Formula & Symmetry & Theory & Result \\
\hline
intermetallic ZrWOs & Imma & DFT-r2SCAN & E_f -0.33 eV per atom \\
Ru2VO4F2 & Pmn21 & r2SCAN+U & E_f -1.87 eV per atom \\
lanthanum titanium gold oxide La2TiAu4O2 & P-1 & DFT-r2SCAN & theoretical density 11.33 g/cm^3; energy above the convex hull of competing phases 84 meV per atom; E_coh per atom 5.25 eV per atom; density of states at the Fermi level 0.35 per eV per atom \\
Mg4BeSi5F30 & P1 & DFT-HSE06 & calculated E_gap 10.01 eV \\